{"compound": "the reaction CH3OH* → CH3O* + H* on Ru(0001) precovered with 2.9 CH2CHCH2 per nm²", "system": "1.02 nm² cell", "method": "optB88-vdW//rev-vdW-DF2", "remark": "the same calculation in rev-vdW-DF2 missed its lab check on clean surfaces' barriers", "Ea from the adsorbed reactant [eV]": 0.61, "activation energy of the reverse reaction from the separately adsorbed products [eV]": 1.23}
{"compound": "HCHO* → HCO* + H* on Mo(110) precovered with 1.7 C6H6/nm²", "system": "1.75 nm² cell", "method": "RPBE//rev-vdW-DF2", "Ea from the adsorbed reactant [eV]": 0.39, "activation energy of the reverse reaction from the separately adsorbed products [eV]": 0.81}
{"compound": "Br loss from SiBrN(CH3)2* to give SiN(CH3)2* and Br* on Si-terminated C49-TiSi2(021) (a axis shortest, b axis longest)", "method": "r2SCAN+rVV10//rev-vdW-DF2", "remark": "the same calculation in rev-vdW-DF2 missed its lab check", "Ea from the adsorbed reactant [eV]": 0.59}
{"compound": "(CH3)2NNH2* → CH3N(CH2)NH2* + H* on Ir(111) precovered with 7.8 NH/nm²", "system": "1.03 nm² cell", "method": "r2SCAN+rVV10//rev-vdW-DF2", "remark": "the same calculation in rev-vdW-DF2 missed its lab check on clean surfaces' barriers; the layer has a lower arrangement that the search missed", "Ea from the adsorbed reactant [eV]": 1.29, "transition-state energy relative to the gas-phase reactant [eV]": 0.43}
{"compound": "decomposition of adsorbed SiBr3Cl to adsorbed SiBr3 and adsorbed Cl on the silicon-terminated (10-11) face of hexagonal MoSi2", "method": "r2SCAN+rVV10//rev-vdW-DF2", "remark": "the same calculation in rev-vdW-DF2 missed its lab check; the surface itself rearranges", "Ea from the adsorbed reactant [eV]": 1.00, "transition-state energy relative to the gas-phase reactant [eV]": 0.46}
{"compound": "I loss from SiH2I2* to give SiH2I* and I* on the Si-terminated (110) facet of Mo3Si already carrying 7.4 Br adatoms per nm²", "system": "1.35 nm² cell", "method": "optB88-vdW//rev-vdW-DF2", "remark": "the same calculation in rev-vdW-DF2 missed its lab check on clean surfaces' barriers; the layer rearranges into a higher form than its reference, and a lower one may exist", "Ea from the adsorbed reactant [eV]": 1.79, "activation energy of the reverse reaction from the separately adsorbed products [eV]": 0.53}
{"compound": "reaction Al(Me-amd)(C2H5)2* → Al(Me-amd)(C2H5)* + C2H5* on Al-terminated Ni2Al3(10-11)", "system": "Me-amd: N,N'-dimethylacetamidinate", "method": "r2SCAN+rVV10//rev-vdW-DF2", "remark": "the same calculation in rev-vdW-DF2 missed its lab check; further bonds break past the saddle", "Ea from the adsorbed reactant [eV]": 0.75, "transition-state energy relative to the gas-phase reactant [eV]": -1.70}
{"compound": "reaction (EtCp)* → cyclo[C(CHCH3)CHCHCHCH]* + H* on Co/Si-terminated CoSi2(110)", "method": "RPBE//rev-vdW-DF2", "Ea from the adsorbed reactant [eV]": 0.58}
{"compound": "the reaction SiCl4* → SiCl3* + Cl* on Co/Si-terminated CoSi(100) precovered with 1.9 (Cp) per nm²", "system": "1.56 nm² cell", "method": "optB88-vdW//rev-vdW-DF2", "remark": "the same calculation in rev-vdW-DF2 missed its lab check on clean surfaces' barriers; DFT didn't follow the whole path", "Ea from the adsorbed reactant [eV]": 0.40}
{"compound": "reaction Rh(C2H4)2(acac)* → Rh(C2H4)(acac)* + C2H4* on Rh(211) precovered with 7.3 CO per nm²", "system": "1.78 nm² cell, acac: acetylacetonate", "method": "RPBE//rev-vdW-DF2", "remark": "the barrier may be far too high, as the path may not begin at the reactant's lowest pose; a lower path may have been missed; DFT didn't follow the whole path; the reactant is unbound in this method, so this means little", "Ea from the adsorbed reactant [eV]": 2.95}
{"compound": "reaction Sc(acac)3* → Sc(acac)2* + acac* on Al/Sc-terminated Al3Sc(111) precovered with 15.3 Al per nm²", "system": "2.03 nm² cell, acac: acetylacetonate", "method": "optB88-vdW//rev-vdW-DF2", "remark": "the same calculation in rev-vdW-DF2 missed its lab check on clean surfaces' barriers; the surface itself rearranges; an adsorbed state may be short-lived; the barrier may be far too high, as the path may not begin at the reactant's lowest pose; DFT didn't follow the whole path", "Ea from the adsorbed reactant [eV]": 0.71}
{"compound": "reaction (Cp)* → CHCHCHCHCH* on Al/Ru-terminated RuAl(110)", "method": "r2SCAN+rVV10//rev-vdW-DF2", "remark": "the same calculation in rev-vdW-DF2 missed its lab check; the slab's lower magnetic state isn't used", "Ea from the adsorbed reactant [eV]": 0.87}